Simulation summary

* Sb4Te2S (R-3m): r2SCAN+D4 mean atomic volume 30.8 Å^3/atom
* Ga₆Zn₆Ag (Immm): r2SCAN mean atomic volume 16.7 Å^3/atom
* WSn₂O₅ (P2₁/c): HSE06+D3 mean atomic volume 16.2 Å^3/atom
* HgAg₂GeS₄ (Pna2₁): r2SCAN mean atomic volume 23.2 Å^3/atom
* Nb₂Te (P4/nmm): r2SCAN mean atomic volume 22.2 Å^3/atom
* Th7Te12 (P-6): r2SCAN+rVV10 mean atomic volume 31.1 Å^3/atom
* YGeO (P4/nmm): r2SCAN mean atomic volume 18.3 Å^3/atom
* Sc5Pd3 (P63/mcm): r2SCAN mean atomic volume 19.6 Å^3/atom